First-principles data

Within DFT-r2SCAN, Sn(Ni) in CrB-type nickel monoboride (1 in 12) is found to have a density of states within about 0.4 eV of the Fermi energy of 0.404 states/eV per atom.
Within DFT-PBEsol, the (100) surface of Ca2PtO4 [Pbam] (5.7 Å film) is found to have a surface formation energy of 1.82 J/m2.
AsFeMn [F4̄3m] was studied in DFT-PBEsol, where its lowest zone-center optical phonon frequency (negative if imaginary) equals 225.3 cm-1.
a CoSc₂Si₂(010) slab [C2/m] (3.9 Å film) was studied in DFT (LDA), where its density of states within about 0.2 eV of the Fermi energy equals 1.022 states/eV per atom.
A neutral Sn-on-Ge antisite (site 2 of 5) in SnSi4Ge5 [Imm2] (30-atom cell) was studied in HSE06@PBE, where its calculated widest gap in the density of states around E_F equals 0.787 eV and its calculated gap between the highest occupied and lowest unoccupied levels equals 0.787 eV.
Mgᵢ× in Hf₂Mg₃ [R3̄m] (35-atom cell, Mg-rich) was studied in PET-MAD-S 1.6 (machine-learned potential), where its ΔE_f equals 2.36 eV.
Within DFT-PBEsol, Rh(Ti) in C54 titanium disilicide (1 in 12) is found to have an energy of substitution of 0.65 eV.
Ni(Cu)× (next to 8 Al, 3 Cu and 3 Ni) in Al₆CoCu₃Ni₂ [Cmmm] (24-atom cell, from the pure elements) was studied in DFT-HSE06 (remark: doubtful: it includes the strain energy of another functional's geometry), where its ΔE_f equals -0.99 eV.
AgBaSbSe₃ [P2₁/m] was studied in DFT-r2SCAN, where its average electron effective mass equals 0.29 m0.
Within DFT-r2SCAN, v(Ba)× in Al₂BaPt [R3m] (32-atom cell, from the pure elements) is found to have a ΔE_f of 1.88 eV.
Within DFT-HSE06, v(Ti)× (site 2 of 2) in NaLaTi₂O₆ (sodium lanthanum titanate) [R3] (40-atom cell, from the pure elements) (remark: doubtful: it includes the strain energy of another functional's geometry) is found to have a ΔE_f of 16.91 eV.
an Au₃InSb₂(100) slab [I4/mmm] (7.9 Å film) was studied in N12-SX, where its work function equals 4.50 eV.
Sn(As) in As₂BaRuTa [I4̄m2] (1 in 10) was studied in BEEF-vdW, where its density of states within about 0.4 eV of the Fermi energy equals 0.535 states/eV per atom.
B₆Nb₂V [R3̄m] was studied in rSCAN (remark: doubtful: it includes the strain energy of another functional's geometry), where its mixing enthalpy with respect to P6/mmm VB₂ and P6/mmm NbB₂ equals 30.01 meV/atom.
CuFeNiPd₈ [Cm] was studied in PET-OMat-S (machine-learned potential), where its E_f equals -0.06 eV per atom.
Within r2SCAN+SOC, Cs(Ba) in Ba₂Sn₃Zn₆ [P31m] (1 in 6) is found to have a density of states within about 0.4 eV of the Fermi energy of 0.241 states/eV per atom.
Within DFT-HSE06, an AgAl₃Ti₂(112̄0) slab [P3m1] (8.7 Å film) (remark: doubtful: it includes the strain energy of another functional's geometry) is found to have a surface formation energy of 1.42 J/m2.
Within DFT-HSE06, P substituting for O (site 2 of 2) in BeH2O2 [P212121] (1 in 16) is found to have an energy of substitution of 6.55 eV.
Within DFT-r2SCAN, v(Sr)× (10-fold site) in B₂S₅Sr₂ [P1] (36-atom cell) is found to have an average outward displacement of the defect's nearest neighbors of 0.166 Å and a maximum host-atom displacement of 0.900 Å.
Within DFT-r2SCAN, the (010) surface of CdHgZnSe3 [Cm] (8.4 Å film) is found to have an E_vac − E_VBM of 5.83 eV.
a CuPd₂Ta(110) slab [P4/mmm] (4.0 Å film) was studied in rev-vdW-DF2, where its work function equals 4.71 eV.
Within r2SCAN+SOC, Au(Ag)× (10-fold site) in Ag₃Au₈Ga₂ [Cmmm] (26-atom cell) is found to have a density of states within about 0.4 eV of the Fermi energy of 0.302 states/eV per atom.
Within DFT-r2SCAN, v(Ga)× (site 2 of 3) in As₃Ga₃InP [R3m] (32-atom cell, from the pure elements) is found to have a ΔE_f of 4.03 eV.
A sheet of W2SeTe3 [Pmc21] (1 layer) was studied in HSE12s (remark: doubtful), where its E_vac − E_VBM equals 4.91 eV.